DFT results

As substituting for Si at the metastable form of the coincidence interface of Si-terminated NiSi2(111) with N-terminated TiN(111) (one solute atom per 0.88 nm², matched at 7:12 surface cells, rotated by 10.9°, TiN strained by -2.8% and -2.8%) was studied in RPBE (remark: not checked against measurements; an idealized interface, with no sites tried inside the TiN; the clean interface may be only metastable), where its lowest segregation energy, referenced to a substitutional site in bulk NiSi2 (negative values favour segregation) equals -0.38 eV.